beta-AlLi was studied in rev-vdW-DF2, where its DOS within ~0.2 eV of EF equals 0.186 states/eV per atom and its mean Fermi velocity ⟨vF⟩ equals 5.404 10⁵ m/s.
Within DFT (LDA), Ba3MgO4 (R-3c) is found to have a CBM effective mass of 0.51 m0.
Within hybrid DFT (HSE06), As2BaNi (Cmcm) is found to have a lowest ω_opt(Γ) (< 0 if imaginary) of 63.17 cm^-1.
Ag2S2SnTe2Zn (Fmm2) was studied in DFT (r2SCAN), where its lowest ω_opt(Γ) (< 0 if imaginary) equals 30.36 cm^-1.
Within DFT (r2SCAN), ordered Cu2Te0.5Se2.5 (I4/m) is found to have a heat of formation of -0.03 eV/atom.
Within DFT-PBEsol, AuCu4Zr (F-43m) (+1.6% biaxial strain in the (111) plane) is found to have a DOS within ~0.2 eV of EF of 0.561 states/eV per atom, a strain-induced change in total energy of 6.480 meV per atom and a ⟨σ∥⟩ (tension positive) of 4.538 GPa.
BaCdPH (P63mc) (on the lattice of BaCaPH) was studied in hybrid DFT (HSE06), where its calculated minimum direct band gap equals 1.162 eV.
Cd2SiGePAs3 (P1) (on the lattice of Zn2SiGePAs3) was studied in DFT (r2SCAN), where its lowest ω_opt(Γ) (< 0 if imaginary) equals 32.19 cm^-1.
Within r2SCAN+rVV10, F6O2PPt (Cmmm) is found to have a heat of formation of -1.40 eV/atom.
Within rev-vdW-DF2, Ge2NbSb2Zr (P4mm) (remark: without LO-TO splitting) is found to have a maximum zone-center phonon frequency (no LO-TO splitting) of 230 cm^-1.
Within HISS, C5GeSn2 (Pm) is found to have a DOS within ~0.2 eV of EF of 0.149 states/eV per atom.
Within DFT (r2SCAN), C (Fd-3m) (-2.4% biaxial strain in the (110) plane) is found to have a lowest ω_opt(Γ) (< 0 if imaginary) of 1341 cm^-1, a direction-averaged lattice contribution to the thermal conductivity at 300 K of 2867 W m-1 K-1 and an average lattice thermal conductivity of the isotopically pure crystal at 300 K of 4002 W m-1 K-1. In experiments on unstrained C (diamond, Fd-3m), the thermal conductivity is 2000 W/(m K) (type I).
Within HSEsol+SOC, PdPtSi (P4/nmm) is found to have a cell volume per atom of 14.1 A^3/atom.
Within HISS, In5Sb3Te3 (Pmm2) is found to have a calculated band gap of 1.01 eV.
CuPdTi6 (Pm-3) was studied in DFT (r2SCAN), where its DOS within ~0.2 eV of EF equals 1.225 states/eV per atom, its G_Hill equals 42.46 GPa, its isotropic Young's modulus in the Voigt–Reuss–Hill (VRH) scheme equals 115.5 GPa, its elastic modulus C11 equals 215.8 GPa, its elastic modulus C12 equals 98.01 GPa and its elastic modulus C44 equals 34.03 GPa.
Within PET-OMat-S (machine-learned potential), CdLiPSe4 (I-4) is found to have a cell volume per atom of 28.3 A^3/atom.
Within DFT-PBEsol, AlCuMg2Te4 (I-42m) is found to have a bulk modulus B of 45 GPa.
AgLiS (F-43m) was studied in HSEsol, where its calculated minimum direct band gap equals 1.494 eV, its reciprocal of the direction-averaged inverse hole effective mass equals 0.393 m0, its G_Hill equals 23.18 GPa, its isotropic Young's modulus in the Voigt–Reuss–Hill (VRH) scheme equals 61.55 GPa, its elastic modulus C11 equals 89.70 GPa and its elastic modulus C12 equals 44.54 GPa.
AgIn2LiSe4 (I-4) was studied in HLE16, where its reciprocal of the direction-averaged inverse hole effective mass equals 0.730 m0.
Within DFT (r2SCAN), Ba2MgTe2Cl2 (I4/mmm) is found to have a calculated band gap of 2.00 eV.
Within HSE12s, YAg2GaS4 (I-4) is found to have a lowest ω_opt(Γ) (< 0 if imaginary) of 38.13 cm^-1.
CuFSrTe (P4/nmm) (-1.2% uniaxial strain along [100]) was studied in r2SCAN+SOC, where its cell volume per atom equals 20.6 A^3/atom.
CaClLiSe (R3m) was studied in DFT (r2SCAN), where its CBM effective mass equals 0.43 m0.
Within AM05, F6Pb2Sr (Immm) is found to have a calculated band gap of 4.55 eV.